Calculated properties

[r2SCAN meta-GGA] RbNbSBr4 (C2, #5): bulk elastic modulus = 10 GPa
[r2SCAN+rVV10] Tb4Sb3Te (Pm-3m, #221), neutral vacancy on the Te sublattice (VTe), in the tellurium-rich limit: ΔEf = 4.48 eV
[r2SCAN meta-GGA] Sr20Ta8O39 (strontium tantalum oxide) (P1, #1), (001) face: adsorption energy of intact H2 (r²SCAN) = -0.15 eV
[HSE06 hybrid DFT] In4GeS4 (Pa-3, #205): calculated Eg^dir = 2.01 eV, calculated electronic band gap Eg with SOC included = 1.96 eV, mass density = 4.66 g/cc, ΔE vs. competing phases = -9 meV per atom
[r2SCAN meta-GGA] intermetallic MgTi4Co5 (P4/mmm, #123): mass density = 6.31 g/cc, ΔE vs. competing phases = 11 meV per atom, cohesion energy = 4.71 eV atom⁻¹, DOS at EF = 0.45 per eV per atom
[r2SCAN meta-GGA] intermetallic Li2InBi (Fm-3m, #225), (111) face (remark: on (111), with the saddle 0.06 eV below the gas): kinetic barrier to dissociative adsorption of H2O gas with the r2SCAN meta-GGA = 0.00 eV
[r2SCAN meta-GGA] Ni3Pt4 (R3), no spin: average volume per atom = 13.4 Å³ per atom
[r2SCAN meta-GGA] Sc2Co3Ge5 (scandium cobalt germanide) (Cmc2_1, #36), isolated Y solute atom: dissolution energy of yttrium = -2.04 eV, solution energy of Y at the solubility limit = 0.49 eV, relaxation volume of the Y solute = 5.8 Å³
[r2SCAN+rVV10] Rh3TlPbS2 (rhodium thallium lead sulfide) (R-3m, #166): average volume per atom = 18.5 Å³ per atom
[r2SCAN meta-GGA] Sc6In2O (Fm-3m), (311) surface: surface energy = 1.38 J m⁻²
[r2SCAN meta-GGA] SrRuO3 (Pnma): elongation of the Wulff shape = 1.07, flatness of the equilibrium crystal habit = 1.03, percentage of total facet area from the dominant form in the equilibrium morphology = 25 %, area-weighted mean surface energy from the Wulff construction = 1.339 J m⁻², formation energy ΔEf for a 5 nm crystallite = -1.924 eV atom⁻¹, degree of sphericity of the equilibrium crystal habit = 0.95
[r2SCAN meta-GGA] W2Co21B6 (tungsten cobalt boride) (Fm-3m, #225): elongation of the Wulff shape = 1, flatness of the equilibrium crystal habit = 1, area-weighted mean surface energy from the Wulff construction = 2.90 J m⁻², formation energy ΔEf for a 5 nm crystallite = 0.083 eV atom⁻¹, degree of sphericity of the equilibrium crystal habit = 0.98
[r2SCAN+D4] 1T''-niobium ditelluride, (20-1) face: vacuum work function = 5.00 eV
[r2SCAN meta-GGA] intermetallic LaTa2Ir2 (I4/mmm, #139), (001) face: vacuum work function = 2.61 eV
[r2SCAN meta-GGA] LiGe2N3 (Cmc2_1, #36): mass density = 4.86 g/cc, cohesion energy = 4.40 eV atom⁻¹
[r2SCAN meta-GGA] Sc6Ni2Ge (scandium nickel germanide) (Immm, #71): shear modulus = 36 GPa, elastic modulus = 95 GPa